Calculated properties

*IrF2 + *H → *IrF + *HF on Ir(100) was studied in rev-vdW-DF2 (remark: this method missed its lab check), where its activation energy E_a (reference: reactants adsorbed separately) equals 0.51 eV.

the reaction MoCp(CO)2(NO)* + O* → Mo(CO)2(NO)* + cyclo[CH(O)CHCHCHCH]* on Mo(110) precovered with 4.6 O per nm² (cell cross-section 1.75 nm^2) was studied in RPBE//rev-vdW-DF2 (remark: only an estimate, as no saddle converged; further bonds break past the saddle), where its activation energy E_a (reference: reactants adsorbed separately) equals 4.79 eV.